First-principles data

Crystal & Symmetry & System & experiment & Functional & Remark & Result \\
\hline
BaCoSi & P4/nmm, tetragonal & neutral vacancy on the Si sublattice, 24-atom supercell & - & r2SCAN meta-GGA & - & density of states within about 0.4 eV of the Fermi level 0.658 states/eV per atom; spin polarisation near the Fermi level -3.75 %; largest spin moment on one atom 1.325 μB \\
Ir3Si & I4/mcm, tetragonal & - & formation enthalpy = -36.7 kcal/mol (298 K) & HSE06 hybrid DFT & doubtful: it includes the strain energy of another functional's geometry & formation energy -0.51 eV/atom \\
L12 PdCu3 & Pm-3m & Ru substituting for Cu, 1 in 24 & - & rev-vdW-DF2 & doubtful & net spin moment of the cell 0.828 μB \\
Hf2TiSnZn2N2 & Amm2 & - & - & optB86b-vdW & doubtful: it includes the strain energy of another functional's geometry & formation energy -0.53 eV/atom \\
Cd4ZnSe2S2Te & C2 & - & - & Stillinger-Weber (force field) & - & volume 26.6 Å³/atom \\
K2NaCrF6 & Fm-3m & (110) surface, 5.8 Å film & - & DFT-LDA & - & calculated band gap 1.77 eV \\
Hf2Ni & I4/mcm & (100) surface, 9.5 Å film & bulk Hf2Ni (C16, I4/mcm): band gap = 0 eV (a metal, no gap) & GGA-PBEsol & - & calculated band gap 0.00 eV \\
Cr5S8 & C2/m, monoclinic & O atom occupying a S lattice site (site 2 of 3), 1 out of 16 & - & r2SCAN meta-GGA & not the ground state & density of states within about 0.4 eV of the Fermi level 0.336 states/eV per atom; spin polarisation near the Fermi level 95.04 %; net spin moment of the cell 28 μB; largest spin moment on one atom 2.948 μB \\
ordered In0.6Ga0.4As0.2Sb0.8 & P1, triclinic & Mg atom occupying an In lattice site (next to 1 As and 3 Sb), 1 out of 9 & - & HSE06 hybrid DFT & - & calculated widest gap near the Fermi level 0.315 eV; calculated gap between filled and empty levels 0.000 eV \\
BaCuCrS3 & P21/m, monoclinic & - & - & r2SCAN meta-GGA & - & electron effective mass 0.55 m_e \\
AgNi2GaF8 & Cmmm, orthorhombic & neutral vacancy on the F sublattice (4-fold site), 24-atom supercell, referenced to the pure elements & - & DFT-LDA & doubtful: it includes the strain energy of another functional's geometry & formation energy 3.28 eV \\
Co2P2O7 (110) & C2/m, monoclinic & film thickness 5.0 Å & - & HSE06 hybrid DFT & doubtful: the cell's symmetry or starting geometry may have kept it from a lower structure & surface energy 0.47 J/m2 \\
Ag3PSe4 & Pmn21, orthorhombic & - & - & mBEEF & - & calculated widest gap near the Fermi level 0.991 eV; calculated gap between filled and empty levels 0.991 eV \\
Hf2CuGe & P21/m & - & - & r2SCAN+D3(BJ)-ATM & - & density of states within about 0.2 eV of the Fermi level 0.698 states/eV per atom \\
RhCu2Al3 (11-20) & P-3m1, trigonal & film thickness 4.2 Å & - & SOGGA & - & work function 4.77 eV \\
Bi4Sb2Se9 & P-1 & - & - & PET-OMat-S+D3(BJ) (machine-learned potential) & - & shear modulus (Hill average) 19.40 GPa; Young's modulus (Hill average) 49.43 GPa; highest zone-centre vibration of the computed cell 187.8 cm⁻¹; energy of mixing from Bi2Se3 and Sb2Se3 in the R-3m structure -2.775 meV/atom; Poisson's ratio (Hill average) 0.274 \\
Hf3Zr3CN3 & P1, triclinic & Ta atom occupying a Zr lattice site (next to 2 C and 4 N), 1 out of 9 & - & r2SCAN meta-GGA & - & mean distance from the doped site to its 6 nearest neighbours 2.292 Å; change in volume per atom -1.153 % \\
Ti6Ga2C & P-62m, hexagonal & Ta atom occupying a Ti lattice site (14-fold site), 1 out of 18 & - & r2SCAN meta-GGA & - & density of states within about 0.4 eV of the Fermi level 0.712 states/eV per atom \\
Mg6MnO8 & Fm-3m, cubic & - & a = 8.38 Å (ordered defect NaCl superlattice, cubic) & HSE06 hybrid DFT & - & lattice constant a 8.359 Å \\
MoPt2Si2Ge & Pmc21, orthorhombic & - & - & r2SCAN meta-GGA & - & calculated band gap 0.00 eV \\
SrSbO2Cl (010) & P21/m, monoclinic & film thickness 6.2 Å & - & GGA-PBEsol & - & electron affinity 1.95 eV \\
HfNbCuSi2 & C2/m & Zr substituting for Nb, 1 in 6 & - & r2SCAN meta-GGA & - & density of states within about 0.4 eV of the Fermi level 0.281 states/eV per atom \\
SrMg3Hf2Zr2Sb8 & C2/m & - & - & r2SCAN meta-GGA & - & density 6.442 g/cm³; mean distance to the nearest neighbour 2.947 Å; lattice constant a 14.39 Å; lattice constant b 8.307 Å; lattice constant c 8.668 Å; β of the conventional cell 123.6 ° \\
Ti2FeIr2PdZnGa & I212121, orthorhombic & - & - & HSE06 hybrid DFT & doubtful: it includes the strain energy of another functional's geometry & energy of mixing from Ti2FeIr2PdZn2 and Ti2FeIr2PdGa2 in the P-4m2 structure -66.39 meV/atom \\